r2SCAN meta-GGA run on Zr2MoSi2 in C2/m finished: mean distance between the molybdenum site and the 4 closest atoms = 2.501 Å
GGA-PBEsol run on Hf2MoSi2 in C2/m finished: mean distance between the molybdenum site and the 4 closest atoms = 2.475 Å